Simulation summary

[r2SCAN] low-density a-InGaZnO₄ model with ρ = 5.53 g·cm⁻³, O atom (bonded to 3 In and 1 Zn; 3.78 Å from the defect) at an O vacancy (charge +2; the missing O was bonded to 3 In and 1 Zn; nearest metals In at 2.2 Å, In at 2.4 Å, In at 2.8 Å, In at 3.3 Å and Zn at 3.5 Å) (remark: such values missed their lab check; a learned potential made the glass; includes a lasting rearrangement of the glass): ¹⁷O QCC (C_Q) = 2.55 MHz, electric field gradient asymmetry parameter = 0.53